Calculated properties

DFT-LDA predicts that a sheet of SnGeBi4Te8 (+2% uniaxial strain in its plane, at right angles to a shortest lattice vector) (remark: doubtful) has an EA of 5.2 eV.

MACE-MPA-0 (machine-learned potential) predicts that hafnium germanide (Hf2Ge) (I4/mcm, No. 140) has a mean atomic volume of 19 Å^3/atom.

vdW-DF-cx gives copper gallium scandium oxide (Cu2GaScO4) (P-3m1, No. 164) (remark: doubtful) a hole conductivity effective mass (directional harmonic mean) of 1.226 m_0.

r2SCAN meta-GGA gives Ta3Si4C5Ge2 (Cm, No. 8) a volumetric mass density of 7.473 g/cm³, a mean NN distance of 2.016 Å, a lattice constant a of 12.51 Å, a unit-cell edge length b of 3.053 Å, a c-axis length of 10.01 Å and a β angle of the conventional unit cell of 90.08 deg.

DFT (PBEsol) gives Al2PSb (Ima2, No. 46) a mean atomic volume of 25 Å^3/atom.

MS2 predicts that a sheet of WS2 has a mean in-plane stiffness (2D Young's modulus) of 151.6 N/m.

r2SCAN meta-GGA gives silver yttrium germanide (AgY2Ge2) (P4/mbm, No. 127) (remark: doubtful: the average over energy may be far from the value at the Fermi level itself, and can even change the other way) a density of electronic states g(E) within roughly 0.2 eV on either side of the Fermi level of 0.461 states/eV per atom.

r2SCAN+D3(BJ) predicts that copper tin oxide (CuSn3O4) (Pmm2, No. 25) (at the lattice parameters of CdSn3O4) has a density of electronic states g(E) within roughly 0.2 eV on either side of the Fermi level of 0.252 states/eV per atom.